First-principles data

| Formula | Space group | Case | Functional | Electron effective mass m* [m_e] |
|---|---|---|---|---|
| CsO | No. 71 | under uniaxial strain of +1% in the [001] direction | PBEsol | 0.56 |